First-principles data

Within LDA+SOC, a (010)-oriented surface of TiIrSi$_2$ [Pmc2$_1$] (9.3 Å thick film) is found to have an average DOS within approximately ±0.2 eV of the Fermi level of 0.705 states/eV per atom.
Within RPBE+D3, CsCl-type MgAu is found to have an average DOS within approximately ±0.2 eV of the Fermi level of 0.271 states/eV per atom and an average v$_F$ of 13.06 10⁵ m/s.
Within vdW-DF-cx, a (010)-oriented surface of FeB-type LaSi (7.9 Å thick film) is found to have an average DOS within approximately ±0.2 eV of the Fermi level of 0.766 states/eV per atom.
Within BLYP, a (001)-oriented surface of fcc Cu (8.9 Å thick film) is found to have an average DOS within approximately ±0.2 eV of the Fermi level of 0.305 states/eV per atom.